[RPBE//rev-vdW-DF2] the reaction cyclo[C(CHCH)CHCHCHCHCH]* + O* → cyclo[C(CHCH)CCHCHCHCH]* + OH* on Mo(321) (remark: the barrier may be too low, as DFT didn't follow the whole path; a lower minimum lies just before the saddle): energy barrier measured from the isolated adsorbed reactants = 1.39 eV
[DFT (r2SCAN)] InGaZnO4 with an amorphous structure, Zn atom (bonded to 5 O at 1.93 to 2.25 Å), defect-free quenched configuration #5 (remark: such values missed their lab check; a learned potential made the glass): zinc-67 quadrupolar coupling C_Q = -13.2 MHz, asymmetry parameter η of the electric field gradient tensor = 0.44
[ωB97M-V//ωB97X-D3(BJ)] the gas-phase dissociative electron attachment e⁻ + GaH2(PH3) → GaH2⁻ + PH3 (remark: not checked against measurements): minimum energy thermochemically required for the reaction at 0 K = -0.79 eV
[RPBE//rev-vdW-DF2] SiH2I2 surface species on a NiSi2(111) slab with silicon termination (remark: the same calculation in rev-vdW-DF2 missed its lab check): adsorption energy E_ads (negative = bound) = 0.25 eV, energy of formation from HI(g), SiH4(g) and H2(g) = -0.97 eV
[r2SCAN+rVV10] a free-standing (100) film of 3 cation layers cut from antipolar orthorhombic (Pbca) Hf0.5Zr0.5O2, indexed on a 10.0 × 5.2 × 5.1 Å cell, Hf and Zr in alternate planes, bare (remark: not checked against measurements; it may have no barrier to the lower form; only metastable): CN_eff (cation layer 1 from the higher-E_vac side) = 4.3, CN_eff (cation layer 2 from the higher-E_vac side) = 6.7, CN_eff (cation layer 3 from the higher-E_vac side) = 5.3
[TASK on r2SCAN geometries] Si3Ge (P-4m2) with B on 6.25% of the Ge sites (7.5×10²⁰ cm⁻³), ordered alloy, periodic array of neutral dopants, at the undoped r2SCAN lattice, no spin-orbit coupling (remark: not checked against measurements): ΔEV on doping (host-core aligned) = 0.072 eV, valence-band-edge spectral weight after doping = 99 %, B character of the VBM = 2.0 %, change in CBM energy due to doping, with the host atom cores as reference = 0.082 eV, Bloch character retained by the conduction band edge = 96 %, boron character of the conduction band edge = 0.6 %
[ωB97M-V//ωB97X-D3(BJ)] cleavage of the Co(CO)2–F bond in gas-phase CoF(CO)2 (remark: not checked against measurements; the double hybrid and the other functionals disagree): bond dissociation energy (BDE) at 0 K = 4.69 eV
[DD-PBE0 on r2SCAN geometries] an extra Ru atom in amorphous Ta2O5, charge +3, Fermi level at mid-gap, mean over cells' lowest sites (remark: not checked against measurements; a learned potential made the glass): solution energy relative to a free ruthenium atom = -5.19 eV